Simulation summary

We ran HSE06 hybrid DFT on a neutral yttrium antisite on the zinc site in Y-Au-Zn compound Y$_{2}$AuZn in P4/mmm, tetragonal (32-atom cell) and found that its density of states within about 0.4 eV of the Fermi level is 0.591 states/eV per atom.
When a neutral magnesium antisite on the aluminum site (site 2 of 3) in Mg-La-Zn-Al compound MgLa$_{2}$Zn$_{3}$Al$_{4}$ in P$\bar{4}$m2, tetragonal (30-atom cell) is calculated with HSE12s, the density of states within about 0.4 eV of the Fermi level is 0.290 states/eV per atom.
When the Fe-Pt-Mn compound FePtMn$_{6}$ in P$\bar{6}$m2, hexagonal is calculated with r2SCAN meta-GGA, the density of states within about 0.4 eV of the Fermi level is 1.113 states/eV per atom.
We ran r2SCAN meta-GGA on an arsenic atom occupying a phosphorus lattice site in copper aluminum phosphide Cu$_{5}$AlP in P4/mmm, tetragonal (1 in 4) and found that its density of states within about 0.4 eV of the Fermi level is 0.295 states/eV per atom.
We ran r2SCAN meta-GGA on the Sr-Ni-Pd-Sn compound Sr$_{2}$Ni$_{2}$Pd$_{4}$Sn in C2, monoclinic and found that its density of states within about 0.4 eV of the Fermi level is 0.571 states/eV per atom, its shear modulus (Hill average) is 27.71 GPa, its Young's modulus (Hill average) is 75.82 GPa, its energy of mixing from Sr2Pd6Sn and Sr2Ni6Sn in the C2/m structure is 26.22 meV/atom, its Poisson's ratio (Hill average) is 0.368 and its longitudinal speed of sound in a polycrystal is 4.047 km/s.
When a hafnium atom occupying a molybdenum lattice site (8-fold site) in Mo-Cr compound Mo$_{6}$Cr$_{7}$ in R$\bar{3}$m, rhombohedral (1 in 24) is calculated with r²SCAN+SOC, the density of states within about 0.4 eV of the Fermi level is 1.017 states/eV per atom.
When the La-Ag-Al compound La$_{12}$AgAl$_{3}$ in P4/mmm, tetragonal is calculated with DFT (PBEsol), the density of states within about 0.4 eV of the Fermi level is 1.212 states/eV per atom.
When Sn$_{3}$Te$_{2}$S$_{2}$ in P$\bar{1}$, triclinic is calculated with r2SCAN meta-GGA, the density of states within about 0.4 eV of the Fermi level is 0.347 states/eV per atom.
We ran DFT (PBEsol) on an yttrium atom occupying a lead lattice site in PbO$_{2}$ (lead(IV) oxide) in Pnma, orthorhombic (1 in 8) and found that its density of states within about 0.4 eV of the Fermi level is 0.806 states/eV per atom.
We ran r²SCAN+SOC on the strontium rhodium silver antimonide Sr$_{2}$Rh$_{3}$AgSb$_{4}$ in P$\bar{4}$m2, tetragonal and found that its density of states within about 0.4 eV of the Fermi level is 0.537 states/eV per atom.
We ran SG4 on a tin atom occupying an aluminum lattice site in zirconium aluminum silicide ZrAl$_{2}$Si in I4/mmm, tetragonal (1 in 18) and found that its density of states within about 0.4 eV of the Fermi level is 0.377 states/eV per atom.
When the Fe-Pt-Ni compound Fe$_{2}$Pt$_{4}$Ni$_{3}$ in C2/m, monoclinic is calculated with HSE06 hybrid DFT, the density of states within about 0.4 eV of the Fermi level is 0.328 states/eV per atom, the spin polarisation near the Fermi level is -36.65 % and the largest spin moment on one atom is 3.637 μB.
We ran HSE12 on the La-Rh-Ni-Ga compound LaRh$_{2}$NiGa$_{4}$ in R$\bar{3}$m, rhombohedral and found that its density of states within about 0.4 eV of the Fermi level is 0.336 states/eV per atom.
We ran r2SCAN meta-GGA on Zn4Se5O3 in P-43m and found that its density of states within about 0.4 eV of the Fermi level is 0.951 states/eV per atom.
We ran HSE06 hybrid DFT on Ru5Sn7 in I4mm and found that its density of states within about 0.4 eV of the Fermi level is 0.527 states/eV per atom.
We ran DFT-LDA on a tungsten atom occupying a scandium lattice site in Sc$_{2}$AsSe in P6$_{3}$/mmc, hexagonal (1 in 16) and found that its density of states within about 0.4 eV of the Fermi level is 0.417 states/eV per atom.